Calculated properties

rev-vdW-DF2 gives BiGaSe3 in Ama2 a magnetic moment of 0.00 μB per atom. HSE06 predicts that In₂₇As₂₆N in P1, No. 1 has a magnetic moment of 0.00 μB per atom. r2SCAN predicts that VTaI₆ in P-31m, No. 162 (remark: the magnetic order is undecided) has a magnetic moment of 0.00 μB per atom. r²SCAN+rVV10 gives B2 ZnY a magnetic moment of 0.00 μB per atom. r²SCAN0 predicts that Zr₇SrSbO₁₆ in P1, No. 1 has a magnetic moment of 0.04 μB per atom. r2SCAN gives Ru₄Co₂₅ in I-43m, No. 217 a magnetic moment of 1.80 μB per atom. r²SCAN+rVV10 gives SnCdBr₄ in C2/m, No. 12 a magnetic moment of 0.00 μB per atom. r2SCAN gives GaNi₉Sr₂ in Cmmm, No. 65 a magnetic moment of 0.27 μB per atom. r2SCAN predicts that CuYOSe in P4/nmm, No. 129 has a magnetic moment of 0.00 μB per atom. r2SCAN predicts that AgPd₈ in I4/mmm, No. 139 (remark: the magnetic order is undecided) has a magnetic moment of 0.21 μB per atom. r²SCAN+rVV10 gives Zn₂Hg₃TeS₄ in Imm2, No. 44 a magnetic moment of 0.00 μB per atom. r²SCAN+U+rVV10 predicts that Ni₂LiO₄ in Imma, No. 74 has a magnetic moment of 0.14 μB per atom.